DFT results

Ga2AlNSb2 (No. 156)
functional: PET-OMat-S (machine-learned potential)
formation energy per atom: 0.1 eV atom⁻¹

Ga3AlAs4 (Cm), +4.5% uniaxial strain along [001], other dimensions held
functional: GFN1-xTB (tight binding)
elastic strain energy: 12.49 meV per atom
uniaxial stress (tension positive): 3.756 GPa

Nb4CP3 (No. 156)
functional: DFT (r2SCAN)
formation energy per atom: -0.8 eV atom⁻¹

Cd2Ti2P3Cl3 (No. 12), under 6 GPa
functional: PBE+D3(BJ)
remark: doubtful: the gap is so narrow that the bands may be crossed or inverted
theoretical minimum direct energy gap: 0.557 eV

AgNbCl6, sheet, using the NaNbCl6 cell parameters
functional: HSE06@PBE
IP: 7.9 eV

trigonal Se (P3121)
functional: PET-OMat-S+D3(BJ) (machine-learned potential)
bulk modulus B: 25 GPa
observed: bulk modulus = 8.3 GPa (298 K)

WPt (No. 123), -3% uniaxial strain parallel to [110]
functional: EAM (force field)
wavenumber of the lowest-lying optical phonon at the Brillouin zone centre (negative if imaginary): 72.67 cm^-1

V4AlS8 (F-43m)
functional: WC
remark: doubtful: the average over energy may be far from the value at the Fermi level itself, and can even change the other way
spin polarisation of the electronic states near the Fermi level: -14.66 %